{"formula": "amorphous In-Ga mixed oxide with a molar In-to-Ga ratio of 1:5", "case": "O atom (bonded to 1 In and 2 Ga; 3.25 Å from the defect) at interstitial H (charge -1; as H on metal; nearest metals Ga at 1.5 Å, In at 2.3 Å, Ga at 2.3 Å, Ga at 3.5 Å and Ga at 3.5 Å)", "xc": "HSE06 on r2SCAN geometries", "remark": "such values missed their lab check; a learned potential made the glass; usually not the lowest form at this charge; includes a lasting rearrangement of the glass", "¹⁷O quadrupolar coupling constant C_Q [MHz]": 7.08}
{"formula": "amorphous In-Ga mixed oxide with a molar In-to-Ga ratio of 2:1", "case": "O atom (bonded to 3 In at 2.07 to 2.12 Å), quenched sample no. 3, free of defects", "xc": "LAK on r2SCAN geometries", "remark": "such values missed their lab check; a learned potential made the glass", "¹⁷O quadrupolar coupling constant C_Q [MHz]": 5.88}
{"formula": "amorphous In-Ga mixed oxide with a molar In-to-Ga ratio of 1:2", "case": "O atom (bonded to 1 In and 2 Ga; 3.84 Å from the defect) (the lower in coupling of 2 such) at an O vacancy (charge +2; the missing O was bonded to 1 In and 2 Ga; nearest metals Ga at 2.0 Å, Ga at 2.1 Å, In at 2.2 Å, Ga at 3.3 Å and Ga at 3.5 Å)", "xc": "DFT-r2SCAN", "remark": "such values missed their lab check; a learned potential made the glass; the sign means little, as η is near 1", "¹⁷O quadrupolar coupling constant C_Q [MHz]": 2.51, "ηQ": 0.97}